{"formula": "monoclinic hafnium oxide", "case": "Cu at the Hf position (Cu_Hf)", "xc": "r²SCAN", "remark": "the spin is unsure", "unpaired electrons (charge +3)": 0.0, "unpaired electrons (charge +2)": 1, "unpaired electrons (charge +1)": 0.0, "unpaired electrons (charge -2)": 1, "unpaired electrons (charge -3)": 0.0, "local moment on the Cu atom (charge +2, in its PAW sphere) [μB]": 0.03}
{"formula": "the Σ35 (513)[11-2] symmetric tilt grain boundary in fluorite NiSi2", "xc": "r2SCAN + Landauer transport", "remark": "this method missed its lab check on pure metals' clean boundaries; a lower structure may exist", "specific resistance [fΩ m²]": 3.89, "mean electron reflection probability [%]": 67.9, "Landauer conductance per area [×10¹⁵ S/m²]": 0.1747}
{"formula": "reaction Co(CH3CH(CH3)NCHCNCH(CH3)CH3)(iPr-dad)* → Co(iPr-dad)* + CH3CH(CH3)NCHCNCH(CH3)CH3* on Co/Si-terminated CoSi(100)", "case": "iPr-dad: 1,4-diisopropyl-1,4-diazabutadiene", "xc": "harmonic transition-state theory on RPBE//rev-vdW-DF2", "remark": "the saddle has no imaginary mode on a rigid slab; close to its periodic image, so may depend on the cell's size; the barrier may be too low, as DFT didn't follow the whole path", "log10 of the forward rate constant in s⁻¹ (200 °C)": 2.7, "log10 of the forward rate constant in s⁻¹ (300 °C)": 4.5, "log10 of the forward rate constant in s⁻¹ (400 °C)": 5.8, "log10 of the backward rate constant in s⁻¹ (300 °C, per site at unit coverages)": -3.1}
{"formula": "Al₀.₆₇Sc₀.₃₃N:La (16.7 cat%), layered hexagonal structure with the layers fixed flat", "case": "on a wurtzite-phase (0001) template at +2% epitaxial strain, single quasirandom Al₂₄Sc₁₆La₈N₄₈ supercell", "xc": "r2SCAN+rVV10", "effective coordination number of Al": 3.6, "mean bond length of Al [Å]": 1.914, "effective coordination number of Sc": 4.4, "mean bond length of Sc [Å]": 2.114, "effective coordination number of La": 4.4, "mean bond length of La [Å]": 2.365}
{"formula": "the gas-phase reaction Nb(nPr)Cl4 → NbCl4 + nPr", "xc": "a collision-limit estimate on CCSD(T)//PBE0-D3(BJ)", "remark": "not checked against measurements", "log10 of an upper bound on the high-pressure rate constant in s⁻¹ (200 °C)": 1.9, "log10 of an upper bound on the high-pressure rate constant in s⁻¹ (300 °C)": 5.1, "log10 of an upper bound on the high-pressure rate constant in s⁻¹ (400 °C)": 7.3}
{"formula": "hexagonal molybdenum phosphide (MoP)", "sg": "P-6m2", "case": "isolated 1.11 nm thick (0001) slab, 7-atomic-layer slab, Mo termination on both surfaces, ordered F overlayer adsorbed on the upper one at a coverage of 5.5 atoms/nm², 300 K, current ∥ [11-20]", "xc": "r²SCAN", "remark": "not checked against measurements; magnetic here, unlike the bulk, perhaps spuriously; functionals differ widely on its moments", "ballistic conductance per width [G₀/nm]": 6.51, "ballistic conductance per cross-sectional area [×10¹⁵ S/m²]": 0.453, "ratio to the bulk's ballistic conductance per area": 0.756, "ratio to the bulk's conductivity (at the same constant relaxation time)": 0.328, "share of the ballistic conductance in the majority spin channel [%]": 52, "ratio to the clean film's ballistic conductance (along the same crystal direction)": 0.803}
{"formula": "single interstitial Mo atom in a-SiO₂", "case": "charge state +3, E_F at midgap, averaged over the lowest-energy site of each cell", "xc": "r²SCAN", "remark": "not checked against measurements; a learned potential made the glass", "solution energy (against bulk Mo) [eV]": 8.18, "solution energy (against a free Mo atom) [eV]": 2.56}
{"formula": "W(001)/o-Hf₀.₅Zr₀.₅O₂/W(001) capacitor with an excess of 6.0 O/nm²", "case": "Hf atom (bonded to 6 O at 2.01 to 2.15 Å; 3.1 Å into the orthorhombic Hf0.5Zr0.5O2 from the electrode's outer plane that the polarization points away from) in a stack", "xc": "PBEsol ΔSCF on r2SCAN geometries", "remark": "atoms' shifts narrowly missed their lab check; one small model of the interface; the stack has a lower, rebuilt form; the shift's zero is unsure by a few tenths of an eV; the frozen core made Hf's shifts 21% too large in test molecules", "core-level Hf 4f binding-energy shift (relative to the mean line 3 to 5.5 Å from the metal in the orthorhombic Hf0.5Zr0.5O2) [eV]": -0.05, "initial-state part of the Hf 4f shift (relative to the mean line 3 to 5.5 Å from the metal in the orthorhombic Hf0.5Zr0.5O2) [eV]": -0.01, "final-state (screening) part of the Hf 4f shift (relative to the mean line 3 to 5.5 Å from the metal in the orthorhombic Hf0.5Zr0.5O2) [eV]": -0.04}
{"formula": "orthorhombic Mg₅Tl₂", "sg": "Ibam", "case": "crystal structure from r2SCAN, cell edges c, a, b in order of increasing length", "xc": "r2SCAN + Boltzmann transport with a constant mean free path", "remark": "this method missed its lab check; the bands' parts of the mean Hall coefficient nearly cancel, so unequal scattering could change even its sign", "apparent carrier density from the size of the mean Hall coefficient at 295 K [×10²² cm⁻³]": 18.7, "Hall mobility at 295 K per nm of mean free path [cm²/(V s)]": 0.205}
{"formula": "an O vacancy near the interface of Al2O3 on GaN(0001)", "case": "1.1 Å into the amorphous Al2O3 from interface 2, the N face, (000-1), of GaN against Al2O3, at a site bonded to 3 Al", "xc": "r²SCAN", "remark": "one site in one model; shallow levels aren't counted; a nearby site is lower; a lower state of another sort isn't counted; the defect moves or rebonds away from this site; a lower structure may be missing", "stable charge with the Fermi level at the VBM of GaN [e]": 2, "stable charge with the Fermi level at the CBM of GaN [e]": 0.00}
{"formula": "gaseous SiMe3(OiPr)", "case": "name: isopropoxytrimethylsilane", "xc": "binary-encounter-Bethe (BEB) theory on Hartree-Fock orbitals with an ωB97M-V threshold", "remark": "not checked against measurements", "total electron-impact ionization cross section at 10 eV [Å²]": 0.0523, "total electron-impact ionization cross section at 12 eV [Å²]": 0.351, "total electron-impact ionization cross section at 15 eV [Å²]": 1.64, "total electron-impact ionization cross section at 20 eV [Å²]": 6.30, "total electron-impact ionization cross section at 30 eV [Å²]": 13.3, "total electron-impact ionization cross section at 50 eV [Å²]": 19.4}
{"formula": "InGaZnO₄ in a low-density amorphous state at 4.75 g/cm³", "case": "O atom (bonded to 2 In, 1 Ga and 1 Zn; to 2 In and 1 Zn without the defect; 3.03 Å from the defect) at interstitial H (charge -1; as a hydroxyl; nearest metals Zn at 2.4 Å, In at 2.7 Å, Ga at 3.0 Å, Zn at 3.4 Å and Zn at 4.0 Å)", "xc": "LAK on r2SCAN geometries", "remark": "such values missed their lab check; a learned potential made the glass; metals trap two of the electrons, and in HSE06 such forms are almost never as stable as charge +1; includes a lasting rearrangement of the glass", "quadrupole coupling C_Q of ¹⁷O [MHz]": 3.34}
{"formula": "amorphous 4:2:3 indium-gallium-zinc oxide", "case": "O atom (bonded to 1 In, 1 Ga and 2 Zn at 1.90 to 2.27 Å), no defects, quench #3", "xc": "HSE06 on r2SCAN geometries", "remark": "such values missed their lab check; a learned potential made the glass", "quadrupole coupling C_Q of ¹⁷O [MHz]": 1.75}
{"formula": "the gas-phase reaction InCl2(OMe) → InHCl2 + HCHO", "xc": "transition-state theory on CCSD(T)//PBE0-D3(BJ)", "remark": "not checked against measurements", "log10 of the high-pressure rate constant in s⁻¹ (200 °C)": -3.2, "log10 of the high-pressure rate constant in s⁻¹ (300 °C)": -0.4, "log10 of the high-pressure rate constant in s⁻¹ (400 °C)": 1.6}
{"formula": "diamond cubic Si", "sg": "Fd-3m", "case": "interstitial Ta, charge +1, spin 1, about C3v symmetry, nucleus: Si with 4 Si at 2.35 to 2.36 Å, 4.52 Å from the atom with the most spin, mean of 3 alike", "xc": "DD-PBE0 on HSE06 geometries", "remark": "the ground state is unsure; sensitive to the k-mesh; the isotropic part lacks core polarization", "isotropic ²⁹Si hyperfine coupling a [MHz]": 3.45, "axial ²⁹Si hyperfine coupling b (A∥ = a + 2b) [MHz]": 0.24}
{"formula": "the gas-phase dissociation TiOBr2⁺ → TiOBr + Br⁺", "xc": "ωB97M-V//ωB97X-D3(BJ)", "remark": "not checked against measurements; unsure, as CCSD(T) disagrees", "dissociation energy at 0 K [eV]": 5.01}
{"formula": "zinc–xenon neutral-atom pair in isolation", "case": "pair energy minus the sum of the isolated-atom energies, lowest state found", "xc": "scalar-relativistic LDA", "remark": "not checked against measurements", "interaction energy (2.2 Å apart) [eV]": 2.129, "interaction energy (2.4 Å apart) [eV]": 1.112, "interaction energy (2.6 Å apart) [eV]": 0.555, "interaction energy (2.8 Å apart) [eV]": 0.246, "interaction energy (3 Å apart) [eV]": 0.078, "interaction energy (3.25 Å apart) [eV]": -0.021}
{"formula": "Si₃₀C₁₀O₅₅H₃₀ supercell representing OSG (SiCOH) with 1 terminal methyl per 3 Si", "case": "reaction Si-O + NH3 → Si-NH2 + H-O of one molecule with one Si-O bond, single 1.62 Å bond picked for low TS energy, attacked Si 4-fold coordinated by O, leaving O 2-fold coordinated by Si, bond angle at that O 122°", "xc": "r2SCAN+rVV10", "remark": "not checked against measurements; the glass is a bond-switching model; the starting state may be no true minimum", "energy of the molecule beside the bond before it reacts (relative to the free gas and the empty glass) [eV]": -0.40}
{"formula": "zinc-blende GaSb", "sg": "F-43m", "case": "B on Sb's site", "xc": "HSE06 + a hydrogenic model with r2SCAN's band mass", "remark": "an unsure finite-size correction; spin-orbit coupling matters here, and is left out", "transition level above valence band (0/-1) [eV]": 0.02, "transition level below conduction band (0/-1) [eV]": 0.86, "transition level above valence band (-1/-2) [eV]": 0.06, "transition level below conduction band (-1/-2) [eV]": 0.81}
{"formula": "gaseous Si(NEtMe)(OMe)3", "case": "name: (ethylmethylamino)trimethoxysilane", "xc": "ωB97M-V without VV10//ωB97X-D3(BJ)", "remark": "not checked against measurements", "mean static electronic polarizability [Å³]": 17.4}
{"formula": "Σ15 (5-12)[11-2] symmetric tilt grain boundary in bcc Mo", "xc": "PBEsol", "remark": "the same calculation in r2SCAN missed its lab check", "grain boundary energy [J/m²]": 2.108}
{"formula": "C-type scandium oxide", "case": "As at the Sc position (As_Sc), substitutional site 8a, coordination number 6 with O ligands, mean bond length at the site 2.12 Å", "xc": "r2SCAN with HSE06 band edges", "remark": "the host's gap may be too narrow", "transition level above valence band (+2/0) [eV]": 2.93, "transition level below conduction band (+2/0) [eV]": 2.77}
{"formula": "Sn solute at the Σ7(21-30)[0001] STGB in hcp Ru", "case": "solute coverage of one atom per 0.61 nm²", "xc": "RPBE", "remark": "the same calculation in r2SCAN missed its lab check", "segregation energy from a substitutional site in bulk Ru (negative if bound) (most stable site) [eV]": -1.50}
{"formula": "gaseous Ru(EtCp)Et⁺", "case": "doublet, cation of: ethyl(ethylcyclopentadienyl)ruthenium", "xc": "ωB97X-D3(BJ)", "shortest Ru-C distance (center to ligand) [Å]": 2.027, "longest Ru-C distance (center to ligand) [Å]": 2.277, "C-Ru-EtCp angle [degrees]": 128}